Calculated properties

The band of the O-H stretch of hydrogen-bonded OH bonded to Hf and Si (one mode per cell) at the reacting site before the step O-H* + O-HfI3* → (O)2HfI2* + HI (earlier: HfI4 binds at O-H and loses I as HI) on SiO$_{2}$ (amorphous, surface OH: 4.1 nm⁻²) (1.5 nm² cell) was studied in GGA-PBEsol (remark: not checked against measurements; one small patch, and a learned potential made the glass; rough, from few k-points), where its infrared band strength per cell, summed over the two in-plane axes equals 1400 km/mol.

Within HSE06 on r²SCAN geometries, an O atom (bonded to 3 In and 1 Zn; 3.95 Å from the defect) at interstitial H (charge -1; as H on metal; nearest metals In at 1.8 Å, In at 2.1 Å, In at 2.4 Å, Zn at 3.0 Å and Zn at 3.1 Å) in amorphous In-Zn oxide (In:Zn = 2:1) (remark: such values missed their lab check; a learned potential made the glass; usually not the lowest form at this charge) is found to have a ¹⁷O quadrupolar coupling constant C_Q of -3.74 MHz.

An ordered monolayer of the carboxylic acid C12H22O2 (R-COOH → RCOO* + ½ H2, R = undec-10-enyl) on bare W(110) (3.54 molecules per nm², 1 per cell) was studied in rev-vdW-DF2 (remark: a carboxylate has bent over, and binds through its carbon too), where its number of gauche defects in the chains equals 0 per cell, its average number of molecule–surface bonds equals 6 per molecule, its mean bond length between adsorbate O and surface W equals 2.19 Å and its mean bond length between adsorbate C and surface W equals 2.46 Å.

A Te substitutional on As (Te$_\text{As}$) in ordered AlSb$_{0.75}$As$_{0.25}$ [P$\bar{4}$3m] (an ordered alloy) was studied in HSE06 hybrid DFT (remark: a further charge may be stable; this method missed its lab check), where its highest stable charge state equals 1 e and its lower end of the stable charge-state range equals 0.00 e.

interstitial F in amorphous InGaZnO4 (mean over sites) was studied in DD-PBE0 + transition-state theory with r²SCAN prefactors (remark: a learned potential made the glass; not checked against measurements; a lower hop is often missed; one hop doesn't show how mobile it is), where its log10 ν for the lowest-barrier F move to another site, ν in s⁻¹, q = -1, at 100 °C equals -2.0, its log10 ν for the lowest-barrier F move to another site, ν in s⁻¹, q = -1, at 250 °C equals 2.2 and its log10 ν for the lowest-barrier F move to another site, ν in s⁻¹, q = -1, at 400 °C equals 4.6.

Within r²SCAN+rVV10, trifluoroacetylacetone (enol) adsorbed on bare monoclinic ZrO2(-111) (coverage 0.75 per nm², intact) (remark: at best metastable, as a reacted form is lower in r2SCAN+rVV10) is found to have a Bader charge on the adsorbate (net, positive for electron loss) of -0.15 e and a shift in the local vacuum level above the surface upon adsorption of 0.13 eV.

A free-standing 1.75 nm thick (001) film of Ni2Si [Pnma] (30 atomic layers, both faces Ni-terminated and cut 0.64 Å above the next Si layer) was studied in RPBE on rescaled r²SCAN geometries, where its DOS at E$_{F}$ equals 0.527 states/(eV atom).

A Ga atom (bonded to 4 O; 3.05 Å from the defect) at interstitial H (charge -1; as H on metal; nearest metals Ga at 1.6 Å, Zn at 2.0 Å, Ga at 3.1 Å, Zn at 3.1 Å and Zn at 3.2 Å) in amorphous gallium zinc oxide with an atomic Ga:Zn ratio of 5:1 was studied in LAK on r²SCAN geometries (remark: such values missed their lab check; a learned potential made the glass; usually not the lowest form at this charge; includes a lasting rearrangement of the glass), where its ⁷¹Ga C_Q equals -10.3 MHz.